{"formula": "ordered SnS0.5Se0.5", "sg": "R-3m", "case": "(11-20) facet, 8.3 Å slab", "xc": "HSE06", "calculated minimum direct band gap [eV]": 1.315}
{"formula": "Na3VO4", "sg": "I-42m", "case": "Va_O^{0}, 32-atom supercell", "xc": "PBEsol", "average outward displacement of the defect's nearest neighbors [Å]": 0.199, "maximum change in position of a host atom [Å]": 0.201}
{"formula": "CdHg4Te5", "sg": "Cm", "case": "S substituting for Te (site 4 of 5), 1 in 15", "xc": "PBEsol", "unit-cell edge length a [Å]": 7.922, "lattice constant b [Å]": 4.577, "c-axis lattice parameter [Å]": 18.87, "mean dopant–neighbour distance over the 4 closest atoms [Å]": 2.598, "change in cell volume per atom [%]": -1.954}
{"formula": "Fe4Co3NiAl8", "sg": "Pm-3m", "xc": "PBE", "formation energy per atom [eV atom⁻¹]": -0.48}
{"formula": "alpha-quartz GeO2", "sg": "P3121", "measured": "band gap 6.6 eV (hexagonal, quartz type)", "xc": "HSE06", "calculated minimum direct band gap [eV]": 4.973}
{"formula": "ferroelectric LiNbO3", "case": "(11-20) facet, 10.4 Å slab", "xc": "HSE06@PBE", "IP [eV]": 7.88}
{"formula": "ordered Sn0.5Ge0.5O2", "sg": "P2/c", "case": "H_O (next to 1 Ge and 2 Sn), substituted fraction x = 1/16", "xc": "LDA", "remark": "doubtful: it includes the strain energy of another functional's geometry", "energy of substitution [eV]": 4.44}
{"formula": "PdTe2", "case": "(10-10) film, around 11 Å in thickness", "xc": "PBE", "unit-cell edge length a [Å]": 4.098, "lattice constant b [Å]": 5.228, "average nearest-neighbor distance [Å]": 2.676, "height difference Δz between the highest and lowest atoms [Å]": 9.277}
{"formula": "LaRu2Cd2B", "sg": "P4/mmm", "case": "Ag_Ru, substituted fraction x = 1/8", "xc": "PBEsol", "unit-cell edge length a [Å]": 4.263, "c-axis lattice parameter [Å]": 5.980, "mean dopant–neighbour distance over the 2 closest atoms [Å]": 2.243, "change in cell volume per atom [%]": 1.088}
{"formula": "In2O3", "sg": "P2_1/m", "measured": "In2O3 (C-M2O3 type, Ia-3): formation enthalpy -926 kJ/mol, or -1.92 eV/atom (298 K)", "xc": "revTPSS", "remark": "doubtful: it includes the strain energy of another functional's geometry", "formation energy per atom [eV atom⁻¹]": -1.51}
{"formula": "BaCaGa4P4", "sg": "P-3m1", "case": "(11-20) facet, 7.9 Å slab", "xc": "r2SCAN", "IP [eV]": 3.38}
{"formula": "BiPd", "sg": "P6_3/mmc", "case": "Sb_Bi, x_Sb = 12.5%", "xc": "PBE", "electronic DOS in a window of about ±0.4 eV centered on the Fermi energy [states/eV per atom]": 0.499}
{"formula": "TaTiRu2", "sg": "Pmma", "case": "(100) facet, 8.8 Å slab", "xc": "PBEsol", "electronic DOS in a window of about ±0.2 eV centered on the Fermi energy [states/eV per atom]": 0.606}
{"formula": "MoReS4", "sg": "Pmmn", "case": "sheet, 1 ML", "xc": "PBE", "electronic DOS in a window of about ±0.2 eV centered on the Fermi energy [states/eV per atom]": 0.508}
{"formula": "Nb2CN", "sg": "Pmmn", "case": "(010) surface, 8.8 Å film", "xc": "PET-OMAD-S (machine-learned potential)", "surface formation energy [J m-2]": 1.33}
{"formula": "wurtzite BeTe", "case": "(11-20) facet, 12.0 Å slab", "xc": "PBEsol", "IP [eV]": 5.37}
{"formula": "ZrO2", "case": "(100) film, approximately 7 Å thick, with Se on the outermost O sites", "xc": "PBEsol", "CBM depth below vacuum [eV]": 5.26}
{"formula": "Mo", "xc": "r2SCAN+rVV10", "electronic DOS in a window of about ±0.4 eV centered on the Fermi energy [states/eV per atom]": 0.632}
{"formula": "wurtzite-derived ZnSiN2", "case": "(100) facet, 13.2 Å slab", "xc": "PBE+D3(BJ)", "IP [eV]": 5.32}
{"formula": "ZrNb3C4", "sg": "R-3m", "case": "C_i^{0}, 32-atom supercell", "xc": "PBE", "electronic DOS in a window of about ±0.4 eV centered on the Fermi energy [states/eV per atom]": 0.323}
{"formula": "Mg3S2Te", "sg": "P3m1", "case": "Sb_Mg (next to 1 S and 3 Te), substituted fraction x = 1/12", "xc": "r2SCAN", "remark": "doubtful: the moment doesn't fit the electron count, so bands are partly filled on this k-mesh", "net spin magnetic moment per cell [μ_B]": 0.666, "maximum spin magnetic moment on a single atom [μ_B]": 0.199}
{"formula": "geikielite (MgTiO3)", "case": "(0001) facet, 18.7 Å slab", "xc": "r2SCAN", "CBM depth below vacuum [eV]": 1.62}
{"formula": "HfTiCSi", "sg": "Pmc21", "case": "B substituting for C, 1 in 8", "xc": "PET-OMat-S (machine-learned potential)", "energy of substitution [eV]": -1.29}
{"formula": "CoRhAl", "sg": "P3m1", "xc": "PBEsol", "unit-cell edge length a [Å]": 2.697, "c-axis lattice parameter [Å]": 6.015, "mass per unit volume [g/cm^3]": 8.277, "average nearest-neighbor distance [Å]": 2.502, "smallest interatomic separation [Å]": 2.469}
{"formula": "Cu2WS4", "sg": "P-42m", "case": "sheet, layer count 2", "xc": "PBE+D3(BJ)", "IP [eV]": 5.68}
{"formula": "CaAlAs", "sg": "P3m1", "case": "(11-20) facet, 5.9 Å slab", "xc": "LDA", "IP [eV]": 3.82}
{"formula": "LaMnSi", "sg": "P4/nmm", "case": "In substituting for Si, 25% In", "xc": "LDA", "electronic DOS in a window of about ±0.4 eV centered on the Fermi energy [states/eV per atom]": 1.084, "spin polarization around the Fermi energy [%]": -29.08, "net spin magnetic moment per cell [μ_B]": 6.972, "maximum spin magnetic moment on a single atom [μ_B]": 1.807}
{"formula": "HfZrN2", "sg": "P-6m2", "case": "C substituting for N, 12.5% C", "xc": "PBE", "unit-cell edge length a [Å]": 3.184, "c-axis lattice parameter [Å]": 5.479, "mean dopant–neighbour distance over the 6 closest atoms [Å]": 2.283, "change in cell volume per atom [%]": 0.950}
{"formula": "Cd2ZnTe3", "sg": "I-4m2", "case": "(100) surface, 9.1 Å film", "xc": "PBE", "IP [eV]": 5.25}
{"formula": "Ta2MoCo9", "sg": "R-3m", "case": "(0001) facet, 12.3 Å slab", "xc": "PBEsol", "electronic DOS in a window of about ±0.2 eV centered on the Fermi energy [states/eV per atom]": 1.354}
{"formula": "hexagonal diamond Si", "sg": "P6_3/mmc", "case": "(11-20) facet, 7.7 Å layer with hydrogen surface passivation", "xc": "PBEsol", "distance between the slab's top and bottom atomic planes, not counting H [Å]": 5.702, "minimum pair distance r_min (H atoms omitted) [Å]": 2.342}
{"formula": "ZrSi2", "sg": "Cmcm", "case": "(001) facet, 5.5 Å slab", "xc": "r2SCAN", "remark": "doubtful", "electronic DOS in a window of about ±0.2 eV centered on the Fermi energy [states/eV per atom]": 0.437}